{"formula": "AuInOSe", "sg": "No. 99", "xc": "r2SCAN", "average DOS within approximately ±0.2 eV of the Fermi level [states/eV per atom]": 0.319}
{"formula": "Sn₃Zn₃SeTe₅", "sg": "No. 10", "xc": "MVS", "calculated bandgap [eV]": 0.00}
{"formula": "SnGe", "sg": "C2/m", "case": "-3.6% biaxial strain in the (010) plane, other dimensions held", "xc": "revTPSS", "remark": "doubtful", "average band velocity magnitude at EF [10⁵ m/s]": 9.488}
{"formula": "InPd4BiSb2", "sg": "P1", "xc": "PET-OMat-S (machine-learned potential)", "transverse sound velocity vt of the polycrystalline aggregate [km s⁻¹]": 1.551, "Debye temperature (elastic) [K]": 187.6}
{"formula": "CoTaMo₄", "sg": "No. 65", "xc": "PBEsol+SOC", "calculated bandgap [eV]": 0.00}
{"formula": "CrRu₅", "sg": "No. 189", "xc": "PET-OMat-S (machine-learned potential)", "bulk modulus B [GPa]": 273}
{"formula": "CrRu₂MgZn", "sg": "No. 59", "case": "+2.25% biaxial strain in the (100) plane", "xc": "HSEsol", "calculated bandgap [eV]": 0.00}
{"formula": "SiH₂Br₂", "sg": "No. 15", "xc": "G0W0+BSE", "binding energy Eb of the lowest-energy direct exciton [eV]": 1.589, "lowest optically allowed excitonic transition energy [eV]": 6.331, "refractive index at λ = 589 nm from the Bethe–Salpeter equation": 1.775}